Computed values

* gas-phase reaction AlF3(SMe2) → AlF3 + Me2S: ωB97M(2)//PBE0-D3(BJ) (remark: this method missed its lab check) BDE_298 122.9 kJ mol⁻¹
* polar Pca2₁ ZrO$_2$ with cation-site fractions of 6.25% La and 6.25% Nb, no applied stress, one quasirandom Zr$_{28}$La$_2$Nb$_2$O$_{64}$ supercell, single-domain homogeneous reversal, Pbcm-mediated, O crossing from one side of the cation planes to the other: r2SCAN+rVV10 (remark: this method missed its lab check; real films switch at far lower fields) intrinsic coercive field from the maximum slope of the switching path, forward 13.1 MV/cm, intrinsic coercive field for backward switching, from the steepest slope of the energy path 12.6 MV/cm
* dissociative electron ionisation of isolated W(C$_2$H$_4$)(CO)$_4$ (products: W(C$_2$H$_4$)(CO)$_3$, CO⁺, 2 e⁻): ωB97M-V//ωB97X-D3(BJ) (remark: not checked against measurements) thermochemical threshold E$_{th}$(0 K) 16.07 eV
* gaseous AlH(OH2), name: aquahydridoaluminium: CCSD(T)//ωB97X-D3(BJ) (remark: not checked against measurements; a structure keeps a stray imaginary mode) VIE 7.15 eV, adiabatic ionization potential 6.86 eV, adiabatic electron affinity (AEA) with the anion as a loose complex of fragments 0.22 eV
* a-SiO$_2$ terminated by OH at an areal density of 4.1 nm⁻², band of the Si-O stretch of OH bonded to Si (mixed with the motion of the slab's own bonds; the higher in wavenumber of 2 such; one mode per cell) at the reacting site before the step O-H* + O-HfCl3* → (O)2HfCl2* + HCl (earlier: HfCl4 binds at O-H and loses Cl as HCl), 1.5 nm² surface cell: DFT (PBEsol) (remark: not checked against measurements; one small patch, and a learned potential made the glass) I$_{IR}$ per cell (E ⊥ surface) 11 km/mol
* amorphous indium-gallium oxide (1:1 In:Ga), In atom (bonded to 6 O at 2.16 to 2.33 Å), quenched structure 2, no defects: r2SCAN with semicore states (remark: such values missed their lab check, which had only other elements; a learned potential made the glass) C_Q (e²qQ/h) of ¹¹⁵In 50 MHz
* vdW trilayer of MoSe$_2$ (AbA, bottom), WSe$_2$ (BaB, middle) and MoSe$_2$ (AbA, top), stacking written from the bottom layer up, anion sites capitalized, lattice mismatch fully accommodated by strain: rev-vdW-DF2 (remark: not checked against measurements) cell parameter a 3.296 Å, binding energy per pair of adjacent layers 22.95 meV Å⁻², electrostatic potential difference (vacuum above minus vacuum below) 0.0 mV, 2D polarization P$_z$ (+z upward, normal to the layers) 0.000 pC/m
* reaction 3 MoO2Br2(g) → Mo(s) + 2 MoOBr3(g) + 2 O2(g): RPBE//rev-vdW-DF2 (remark: this method missed its lab check, putting depositions too far uphill) ΔE$_{el}$ for the reaction 10.24 eV, Gibbs reaction energy at 200 °C, all gases at 1 bar each 9.33 eV, Gibbs reaction energy at 300 °C, all gases at 1 bar each 9.15 eV, Gibbs reaction energy at 400 °C, all gases at 1 bar each 8.97 eV
* Si$_{0.5}$Ge$_{0.5}$(100)(2×1) with one H per dimer atom, after H-to-Cl exchange of 4.9 H/nm², reaction H(surface) + HCl(g) → Cl(surface) + H2(g), 1.23 nm² supercell: r2SCAN+rVV10 (remark: this method missed its lab check on metals; one random arrangement of the alloy) mean ΔE$_{rxn}$ from zero up to this coverage -0.77 eV, average reaction energy from 3.3 per nm² to this coverage -0.60 eV
* hydroxylated m-ZrO$_2$($\bar{1}$11) at a bridging OH coverage of 4.5 nm⁻², surface Zr atom (bonded to 6 O, and to O of the adsorbate; 1.6 Å below the adsorbate-free surface's top heavy atom; one of 2 alike) beside intact adsorbed acetylacetone (enol), adsorbed at an areal density of 0.75/nm²: PBEsol ΔSCF on r2SCAN+rVV10 geometries (remark: its lab check passed, but had no case like this; at best metastable, as a reacted form is lower; a bond of the surface opens; less sure for a transition metal in a compound) Zr 3d5/2 core-level shift with respect to the substrate line -0.21 eV
* SiBr3N(CH3)2 adsorbed on Si-terminated TiSi(210) (axes b < c < a): detailed balance with unit sticking on rev-vdW-DF2 (remark: this method missed its lab check on binding energies) log10(k$_{des}$/s⁻¹) at 200 °C 7.5, log10(k$_{des}$/s⁻¹) at 300 °C 9.3, log10(k$_{des}$/s⁻¹) at 400 °C 10.5
* orthorhombic (oIII, Pca2_1) ZrO$_2$ with 1.56% of its oxygen sites left vacant without charge compensation, (001)-oriented film, 0% biaxial strain, Zr$_{32}$O$_{63}$ supercell: r2SCAN meta-GGA (remark: not checked against measurements) lattice parameter a 5.284 Å, lattice constant b 5.073 Å, unit-cell dimension along the c axis 5.089 Å